Compound; Symmetry; Theory; Remark; Result
Cs2IrF5; P4/mmm; HSE; doubtful: it includes the strain energy of another functional's geometry; formation energy from the elements -2.26 eV atom⁻¹
Ca2AlTaO6; Fm-3m; HSE; -; "computed lowest direct band-gap energy E_dir 5.192 eV; hole conductivity effective mass (directional harmonic mean) 1.097 mₑ; median optical transition energy 10.65 eV"
Mg3Bi2S2Cl8; C2/m; rev-vdW-DF2; -; conduction-band effective mass 0.93 mₑ
Nb2Ru7Co3; Pm; HSE; -; computed energy band gap 0.00 eV